According to r2SCAN shifted to the HSE06 gap, Au2 F8 Zn1 (space group P2$_1$/c) has a refractive index at 589 nm (along b) of 1.57, a refractive index at 589 nm (at 50° from a) of 1.80 and a refractive index at 589 nm (at 30° from c) of 1.83.
At the r2SCAN level, CsKNa2Li12Si4O16 (space group I4/m) shows an electron mass (in the ab plane) of 0.53 m_e and an electron mass (along c) of 0.59 m_e.
At the r2SCAN+rVV10 level, Mn1 Np3 Rb2 S8 (space group R3m) shows a hole mass (in the ab plane) of 2.4 m_e and a hole mass (along c) of 14 m_e.
According to r2SCAN, Mg16Al12Sb (space group Cm) has an electrons per atom (filled shells, Al 3p) of 3.0, a band centre from the Fermi level (filled shells, Al 3p) of -3.29 eV, an electrons per atom (filled shells, Sb 5s) of 1.8, a band centre from the Fermi level (filled shells, Sb 5s) of -9.57 eV, an electrons per atom (filled shells, Sb 5p) of 4.0 and a band centre from the Fermi level (filled shells, Sb 5p) of -3.79 eV.
At the r2SCAN+rVV10 level, Cs3Ag2I7 (space group I4/mmm) shows a mean interband ε2 from 800 to 2500 nm of 5.6.
At the r2SCAN level, Ge1 Se2 Si1 Zr2 (space group P$\bar{4}$m2) (remark: metallic, and in good metals electrons carry most of the heat) shows a bulk over shear modulus of 1.49, a longitudinal sound speed of 5.60 km/s, a transverse sound speed of 3.33 km/s, a mean sound speed of 3.69 km/s, a Debye temperature of 412 K and a minimum lattice thermal conductivity of 0.96 W/(m K).
According to r2SCAN, Fe4 P12 Sm1 (space group Im$\bar{3}$) has a states at the Fermi level of 0.37 per eV per atom.
At the r2SCAN level, Cu2 Rh1 Sn4 (space group R$\bar{3}$m) shows an electrons per atom (filled shells, Rh 4d) of 8.5, a band centre from the Fermi level (filled shells, Rh 4d) of -2.58 eV, an electrons per atom (filled shells, Cu 3d) of 9.7, a band centre from the Fermi level (filled shells, Cu 3d) of -3.62 eV, an electrons per atom (filled shells, Sn 5s) of 1.5 and a band centre from the Fermi level (filled shells, Sn 5s) of -7.36 eV.
According to r2SCAN, Ru2 Sb3 Te1 (space group Pm) has a log moment slope with log volume of 1.30 and a hydrostatic bulk modulus of 112 GPa.
At the r2SCAN level, Co1 Mg1 Zn12 (space group C2/m) shows an electrons per atom (filled shells, Co 3d) of 8.3, a band centre from the Fermi level (filled shells, Co 3d) of -1.49 eV, an electrons per atom (filled shells, Zn 3d) of 10 and a band centre from the Fermi level (filled shells, Zn 3d) of -7.85 eV.
At the r2SCAN level, Ag5 Ca1 Sn2 (space group Immm) shows an electrons per atom (filled shells, Ag 4d) of 9.8, a band centre from the Fermi level (filled shells, Ag 4d) of -4.95 eV, an electrons per atom (filled shells, Sn 5s) of 1.6, a band centre from the Fermi level (filled shells, Sn 5s) of -7.59 eV, an electrons per atom (filled shells, Sn 5p) of 3.4 and a band centre from the Fermi level (filled shells, Sn 5p) of -2.63 eV.
At the r2SCAN level, O3 Pr1 Sc1 (space group Pnma) shows a mean Bader charge (Pr) of 2.19 e, a mean Bader charge (Sc) of 2.07 e and a mean Bader charge (O) of -1.42 e.
At the r2SCAN level, F7 La1 Si1 (space group P2$_1$/m) shows a mean Bader basin volume (La) of 17.4 Å³, a mean Bader basin volume (Si) of 2.3 Å³ and a mean Bader basin volume (F) of 13.8 Å³.
At the r2SCAN level, YCuAuGa2 (space group P4/nmm) (remark: metallic, and in good metals electrons carry most of the heat) shows a bulk over shear modulus of 2.68, a longitudinal sound speed of 4.22 km/s, a transverse sound speed of 2.11 km/s, a mean sound speed of 2.36 km/s, a Debye temperature of 268 K and a minimum lattice thermal conductivity of 0.68 W/(m K).
At the r2SCAN level, LaZnSn (space group P63/mmc) shows a unscreened plasma energy of free electrons of 1.55 eV, a least unscreened plasma energy over polarisations of 1.22 eV, a lowest plasmon of 12.68 eV, an interband onset of 0.53 eV, a sunlight absorbed by an opaque piece of 47 % and a daylight through a 10 nm film of 23 %.
According to r2SCAN, Ga2 Rh3 V1 (space group P4/mmm) has an elastic constant (C11) of 368 GPa, an elastic constant (C12) of 96.6 GPa, an elastic constant (C13) of 180 GPa, an elastic constant (C33) of 298 GPa, an elastic constant (C44) of 116 GPa and an elastic constant (C66) of 83.8 GPa.